We ran r2SCAN shifted to the HSE06 gap on ZnHgS<sub>2</sub> [P-4m2] and found that its calculated onset above band gap is 0.03 eV, its onset of direct absorption at 10 per μm is 2.90 eV, its direct absorption at 589 nm is 5.3 per μm and its efficiency of an ideal solar cell 0.5 μm thick by direct absorption is 29.6 %.

When FeMnNa<sub>2</sub>F<sub>7</sub> [Imma] is calculated with r2SCAN+U shifted to the HSE06 gap, the calculated onset above band gap is 0.02 eV, the onset of direct absorption at 10 per μm is 2.64 eV, the direct absorption at 589 nm is 1.4 per μm and the efficiency of an ideal solar cell 0.5 μm thick by direct absorption is 18.7 %.

When BeBiRbS<sub>3</sub> [P2<sub>1</sub>/m] is calculated with r2SCAN shifted to the HSE06 gap + spin-orbit coupling, the calculated onset above band gap is 0.17 eV, the onset of direct absorption at 10 per μm is 2.40 eV, the direct absorption at 589 nm is 0.00 per μm and the efficiency of an ideal solar cell 0.5 μm thick by direct absorption is 15.7 %.

We ran r2SCAN shifted to the HSE06 gap on Ag<sub>2</sub>EuBaTe<sub>2</sub>F<sub>2</sub> [P4mm] and found that its calculated onset above band gap is 0.57 eV, its onset of direct absorption at 10 per μm is 2.92 eV, its direct absorption at 589 nm is 0.00 per μm and its efficiency of an ideal solar cell 0.5 μm thick by direct absorption is 10.8 %.

We ran r2SCAN shifted to the HSE06 gap on Sr2Ag(PO4)2 [C2/m] and found that its calculated onset above band gap is 0.12 eV, its onset of direct absorption at 10 per μm is 2.32 eV, its direct absorption at 589 nm is 0.00 per μm and its efficiency of an ideal solar cell 0.5 μm thick by direct absorption is 8.2 %.

When Pu<sub>2</sub>YNa<sub>3</sub>Te<sub>6</sub> [C2/m] is calculated with r2SCAN+rVV10 shifted to the HSE06 gap, the calculated onset above band gap is 0.36 eV, the onset of direct absorption at 10 per μm is 2.90 eV, the direct absorption at 589 nm is 1.1 per μm and the efficiency of an ideal solar cell 0.5 μm thick by direct absorption is 16.5 %.

When Rb<sub>2</sub>Te<sub>2</sub> [Pbam] is calculated with r2SCAN+rVV10 shifted to the HSE06 gap, the calculated onset above band gap is 0.59 eV, the onset of direct absorption at 10 per μm is 2.30 eV, the direct absorption at 589 nm is 0.19 per μm and the efficiency of an ideal solar cell 0.5 μm thick by direct absorption is 13.5 %.

We ran r2SCAN+rVV10 shifted to the HSE06 gap on AuCeBaSe<sub>2</sub>S [Cmcm] and found that its calculated onset above band gap is 0.47 eV, its onset of direct absorption at 10 per μm is 3.94 eV, its direct absorption at 589 nm is 0.00 per μm and its efficiency of an ideal solar cell 0.5 μm thick by direct absorption is 6.7 %.